{"formula": "Sn3Ca3Li", "sg": "C2/m, No. 12", "xc": "r2SCAN+rVV10", "G [GPa]": 29, "Young's modulus (Y) [GPa]": 69}
{"formula": "NiCaGe3", "sg": "I4mm, No. 107", "xc": "DFT-r2SCAN", "G [GPa]": 39, "Young's modulus (Y) [GPa]": 103}
{"formula": "GaNb7", "sg": "Im-3m, No. 229", "xc": "DFT-r2SCAN", "G [GPa]": 50, "Young's modulus (Y) [GPa]": 137}
{"formula": "FeIr5", "sg": "Cmmm", "xc": "DFT-r2SCAN", "G [GPa]": 192, "Young's modulus (Y) [GPa]": 482}
{"formula": "Al2Te2Se", "sg": "Cc, No. 9", "xc": "r2SCAN+rVV10", "G [GPa]": 20, "Young's modulus (Y) [GPa]": 48}
{"formula": "popovite (Cu5O10As2)", "xc": "r2SCAN+U+rVV10", "G [GPa]": 46, "Young's modulus (Y) [GPa]": 120}
{"formula": "BiIn2Sb", "sg": "P-4m2, No. 115", "xc": "r2SCAN+rVV10", "G [GPa]": 19, "Young's modulus (Y) [GPa]": 50}
{"formula": "CuC2O2N4H", "sg": "P212121, No. 19", "xc": "r2SCAN+rVV10", "G [GPa]": 10, "Young's modulus (Y) [GPa]": 26}
{"formula": "Ni3TmAs2", "sg": "Pmmn, No. 59", "xc": "r2SCAN+rVV10", "G [GPa]": 63, "Young's modulus (Y) [GPa]": 166}
{"formula": "ScZr7N8", "sg": "C2/m", "xc": "r2SCAN+rVV10", "G [GPa]": 163, "Young's modulus (Y) [GPa]": 406}
{"formula": "InCrO4", "sg": "Cmmm", "xc": "r2SCAN+U", "G [GPa]": 83, "Young's modulus (Y) [GPa]": 219}
{"formula": "HoFe6Ga6", "sg": "Immm", "xc": "DFT-r2SCAN", "G [GPa]": 72, "Young's modulus (Y) [GPa]": 183}
{"formula": "RbSr3Pt8", "sg": "R3m", "xc": "DFT-r2SCAN", "G [GPa]": 53, "Young's modulus (Y) [GPa]": 139}
{"formula": "Mn2SrAs2", "sg": "I4/mmm, No. 139", "xc": "DFT-r2SCAN", "G [GPa]": 22, "Young's modulus (Y) [GPa]": 58}
{"formula": "PdYSi", "sg": "Pmmn, No. 59", "xc": "DFT-r2SCAN", "G [GPa]": 58, "Young's modulus (Y) [GPa]": 150}
{"formula": "SrLaNi8B2", "sg": "P6/mmm", "xc": "DFT-PBEsol", "G [GPa]": 76, "Young's modulus (Y) [GPa]": 195}